Within G0W0@ωB97X-D3(BJ)//ωB97X-D3(BJ), gaseous ZnF(NH2) (name: amidofluorozinc) is found to have a binding energy of occupied level 1 (counted from the highest, with levels of like energy grouped) of 10.1 eV. Within HISS, V_Si near the Al2O3/Si(001) interface (4.6 Å into the Si from interface 2, the lower (001) face of Si against Al2O3, at a site bonded to 4 Si) (remark: one site in one model; one charge is only metastable; a nearby site is lower; a lower state of another sort isn't counted; not converged with the cell's size; the same calculation in HSE06 missed its lab check) is found to have a transition level above valence band of Si (-2/-3) of 1.85 eV. Within r2SCAN on r2SCAN+rVV10 geometries, an N atom (in C9H17N2Zr; bonded to 2 C and Zr, and to Hf of the surface; one of 2 alike) of the adsorbed product of the step O-H* + ZrCp(NMe2)3 → O-Zr(C5H5)(NMe2)2* + HNMe2 on hydroxylated m-HfO2(001) at a bridging OH coverage of 7.6 nm⁻² (coverage 0.95 × 10¹⁴ cm⁻²) (remark: the product may have lower forms) is found to have a Bader charge of N (ground state) of -1.23 e, a Bader charge of N (with the core hole, counting its charge) of -1.19 e, an adsorbate's gain of Bader electrons with the core hole (which overstates the charge transfer) of 0.22 and a range of the initial-state N 1s shifts over the like atoms (highest less lowest) of 0.30 eV. An In atom (with a share of the trapped electrons; neighbours O at 2.08, 2.21, 2.22 and 2.32 Å; nearest metal Zn at 2.71 Å; 2.45 Å from the defect) at an O vacancy holding one H (charge -1; as H on metal; the missing O was bonded to 2 In and 1 Ga; nearest metals Ga at 2.0 Å, In at 2.4 Å, In at 2.4 Å, Zn at 3.1 Å and Ga at 3.1 Å) in amorphous In-Ga-Zn-O (In:Ga:Zn = 2:1:3) was studied in HSE06 ΔSCF on r2SCAN geometries (remark: not checked against measurements; a learned potential made the glass; it may ionize in a larger cell; metals trap two of the electrons, and in HSE06 such forms are almost never as stable as charge +1; includes a lasting rearrangement of the glass; without the cell's charged background, about 0.2 eV higher per unit of positive charge), where its core-level In 3d binding-energy shift (relative to its element's mean in the defect-free film) equals -0.39 eV. Chlorine on the phosphorus site in zinc blende InP (charge state 0, optimized geometry with off-center Cl, similar to an interstitial-vacancy complex) was studied in PBEsol (partly with r2SCAN force constants) + T-matrix (remark: not checked against measurements; rough, as an atom is too loosely held to be harmonic), where its lowest resonant phonon-scattering frequency (sharp or broad, from the scattering phase shifts) equals 1.0 THz. The boron–aluminum complex (B(C)–Al(Si)) in 4H-SiC (4H polytype, charge +1, spin 1/2, on the hexagonal site of Si and the quasi-cubic site of C, about Cs symmetry, nucleus: C with 4 Si at 1.87 to 1.90 Å, 3.13 Å from the atom with the most spin, mean of 2 alike) was studied in r2SCAN on HSE06 geometries (remark: this charge is never the stable one; probably depends on the cell's size; a mean over unlike nuclei or directions), where its net spin on the atom (in its Voronoi cell) equals 0.053 electrons. an O vacancy in the near-interface region of crystalline monoclinic HfO2(001) on amorphous SiO2 (located in the monoclinic-phase HfO2, 0.8 Å off interface #2) was studied in TASK (remark: one site in one model; a lower state of another sort isn't counted; the same calculation in HSE06 missed its lab check), where its transition level above valence band of monoclinic HfO2 (+2/+1) equals 3.20 eV. interstitial H near the interface of amorphous SiO2 on β-Ga2O3(-201) (5.2 Å into the β-Ga2O3 from interface 2, bonded to 1 O at charge +1, bonded to 2 Ga at charge -1, Fermi level at the VBM of β-Ga2O3, against H2 molecules) was studied in HISS (remark: one site in one model; not checked against measurements), where its formation energy (charge +1) equals -3.42 eV and its formation energy (charge -1) equals 5.86 eV. monolayer PbGeSSe adopting the SnS structure, with Ge and Se located above Pb and S (coherent polarization switching at fixed lattice, s = path length over all atoms) was studied in r2SCAN+rVV10 (remark: not checked against measurements), where its energy relative to the start at s = 0.7 Å equals 46.2 meV per 4-atom cell, its energy relative to the start at s = 0.83 Å equals 12.6 meV per 4-atom cell and its energy relative to the start at s = 0.94 Å equals -0.1 meV per 4-atom cell. An ordered monolayer of the thiol C6HF5S (R-SH → RS* + ½ H2, R = pentafluorophenyl) on bare W(110) (4.04 molecules per nm², 2 per cell) was studied in optB88-vdW on rev-vdW-DF2 geometries (remark: not checked against measurements), where its reaction energy per molecule (from the uncoated surface and the gas, negative if favourable) equals -2.69 eV. A hydrogen interstitial in CaF2 (calcium fluoride) [Fm-3m] (charge +1, D2h symmetry, local vibrational mode: the 3rd highest of 3, a bend or wag of H across its bonds to F and F) was studied in r²SCAN, where its share of the mode's kinetic energy (on the defect's H) equals 0.94, its share of the mode's kinetic energy (on an F 1.12 Å from the defect's H) equals 0.03, its share of the mode's kinetic energy (on an F 1.13 Å from the defect's H) equals 0.03 and its angle of the motion from a ⟨110⟩ direction (for the defect's H) equals 0 degrees. An O atom (bonded to 3 In; 2.92 Å from the defect) at interstitial H (charge -1; as a hydroxyl; nearest metals Ga at 2.5 Å, In at 2.7 Å, In at 2.9 Å, In at 2.9 Å and In at 2.9 Å) in amorphous In-Ga-Zn-O (In:Ga:Zn = 10:1:1) was studied in LAK on r2SCAN geometries (remark: such values missed their lab check; a learned potential made the glass; metals trap two of the electrons, and in HSE06 such forms are almost never as stable as charge +1), where its quadrupole coupling C_Q of ¹⁷O equals 3.38 MHz. Within CCSD(T) with measured sublimation enthalpies and rev-vdW-DF2's formation energy of the solid, the overall reaction RuCl2(CO)3(g) + 5/3 Al(CH3)3(g) -> RuAl(s) + 2/3 AlCl3(g) + 5/2 C2H6(g) + 3 CO(g) is found to have a reaction enthalpy at 298 K of -3.67 eV. A Ga atom (bonded to 4 O and 1 H; to 4 O without the defect; 1.92 Å from the defect) at interstitial H (charge -1; as H on metal; nearest metals Zn at 1.6 Å, Ga at 1.9 Å, Ga at 2.7 Å, Zn at 2.7 Å and Zn at 3.6 Å) in amorphous In-Ga-Zn-O (In:Ga:Zn = 1:3:2) was studied in HSE06 on r2SCAN geometries (remark: such values missed their lab check; a learned potential made the glass; usually not the lowest form at this charge), where its quadrupole coupling C_Q of ⁷¹Ga equals -28.9 MHz. gaseous ZrH(iPr)3 (name: hydridotriisopropylzirconium) was studied in r2SCAN-D4//ωB97X-D3(BJ) (remark: not checked against measurements), where its vertical ionization energy equals 7.30 eV, its adiabatic ionization energy (the cation is rearranged) equals 6.65 eV, its adiabatic electron affinity (the anion is rearranged) equals 0.16 eV and its anion vertical detachment energy (the anion is rearranged) equals 0.45 eV. A Zn atom (bonded to 5 O; 3.97 Å from the defect) at an O vacancy (charge 0; the missing O was bonded to 3 Ga; nearest metals Ga at 1.4 Å, Ga at 1.7 Å, Ga at 2.4 Å, Zn at 3.4 Å and Zn at 3.7 Å) in amorphous Ga-Zn oxide (Ga:Zn = 1:2) was studied in LAK on r2SCAN geometries (remark: such values missed their lab check; a learned potential made the glass; includes a lasting rearrangement of the glass), where its quadrupole coupling C_Q of ⁶⁷Zn equals 29.7 MHz. An ordered monolayer of the carboxylic acid C7HF5O2 (R-COOH → RCOO* + ½ H2, R = pentafluorophenyl) on adsorbate-free Au(111) surface (areal density 2.75 nm⁻², 1-molecule supercell) was studied in optB88-vdW on rev-vdW-DF2 geometries (remark: not checked against measurements; noisy by about 0.05 eV; without the herringbone reconstruction), where its work function of the uncoated surface equals 5.49 eV. Within HSE06, Be on B's site next to a vacancy of N in BN [F-43m] (charge +1, spin 1/2, about C3v symmetry, nucleus: B with 3 N at 1.49 Å, with the most spin, mean of 3 alike) is found to have a quadrupole coupling eQVzz/h of ¹¹B of 3.48 MHz, a field-gradient asymmetry η of 0.03, a net spin on the atom (in its Voronoi cell) of 0.197 electrons, a net s spin on the atom (in its PAW sphere) of 0.006 electrons and a net p spin on the atom (in its PAW sphere) of 0.075 electrons. The recoil ejection of Si from the surface of bare CoSi2(111), ending in a Si-Co-Si trilayer (kick along the outward normal to the Si atom, which has 3 Si-Si and 3 Si-Co bonds to the surface and is outermost, 1.10 nm² cell at 0 K) was studied in PBEsol on r2SCAN geometries (remark: not checked against measurements), where its frozen-atom removal energy (to take neutral Si far away with every atom frozen) equals 6.65 eV. Within CCSD(T)//ωB97X-D3(BJ), WO2Cl2 + In(CH3)3 → WO2(CH3)Cl + In(CH3)2Cl (gas-phase ligand exchange) (remark: not checked against measurements) is found to have a reaction enthalpy at 298 K of -42.5 kJ/mol. Within PBEsol, chlorine on the selenium site in 2H-WSe2 (2H phase, experimental lattice constants, charge state +1, C_3v symmetry) is found to have a mean distance from Cl to 3 W neighbours (for the defect's Cl) of 2.447 Å. Within optB88-vdW on rev-vdW-DF2 geometries, an ordered monolayer of the carboxylic acid C8H8O2 (R-COOH → RCOO* + ½ H2, R = benzyl) on unfunctionalized NiAl(110) (areal density 3.46 nm⁻², 2-molecule supercell) (remark: not checked against measurements) is found to have a reaction energy per molecule (from the uncoated surface and the gas, negative if favourable) of -2.25 eV. Anti-site disordering in intermetallic Al3Ti [I4/mmm] (D0₂₂, long-range order parameter S = 0.75 (S = 1 fully ordered, S = 0 random), ferromagnetic starting moments) was studied in PBEsol (remark: relaxed without spin), where its rough share of the projected density of states at the Fermi level (on Ti) equals 87 % and its rough share of the projected density of states at the Fermi level (on Al) equals 13 %. Within r2SCAN on HSE06 geometries, vanadium on the silicon site in sinoite (Si2N2O) (charge 0, spin 1/2, about C1 symmetry, nucleus: N with 2 Si at 1.71 to 1.72 Å and 1 V at 1.84 Å, 1.84 Å from the atom with the most spin) (remark: the sign means little, as η is near 1) is found to have a quadrupole coupling eQVzz/h of ¹⁴N of 0.61 MHz.